Simulation summary

- CdHoNi₄ in F-43m: r2SCAN meta-GGA (remark: metallic, and in good metals electrons carry most of the heat) ratio of bulk modulus to shear modulus 2.13, compressional wave velocity 4.88 km s⁻¹, v_t 2.62 km s⁻¹, average elastic wave velocity v_m 2.93 km s⁻¹, Debye temperature 362 K, minimum lattice thermal conductivity 0.97 W/(m K)
- Pd₂RhTe₆ in C2/m: r2SCAN+rVV10 intraband plasma frequency 3.09 eV, √⟨v_F²⟩ 4.70 ×10⁵ m/s, ρ_0 × λ 25.9 ×10⁻¹⁶ Ω m², minimum plasma frequency 2.77 eV, Drude plasma energy (maximum over directions) 3.31 eV, ρλ product along the best axis 22.4 ×10⁻¹⁶ Ω m²
- ZnGa2GeN4 in I-42m: r2SCAN meta-GGA G 108 GPa, elastic modulus 273 GPa, Poisson's ratio σ 0.26, volumetric mass density 6.10 g/cm3, B 192 GPa, universal anisotropy 1.0
- Br₆Rb₃Sn in R-3: r2SCAN+rVV10 effective mass of conduction electrons within the a–b plane 2.3 m_e, electron effective mass along c 2.7 m_e